gaseous Co(OAc)3, name: tris(acetato)cobalt | ωB97M-V//ωB97X-D3(BJ) | Co 3d AO contribution to the ionized MO (vertical ionization) 90 % | O 2p AO contribution to the ionized MO (vertical ionization) 9 % | RMS radius of the orbital vacated by vertical ionization 0.9 Å